Calculated properties

A neutral barium monovacancy (V_Ba) in BaFeRhP2 (space group #119) (25-atom host supercell) was studied in mBEEF, where its electronic density of states near the Fermi level (within about 0.4 eV) equals 0.345 states/eV per atom.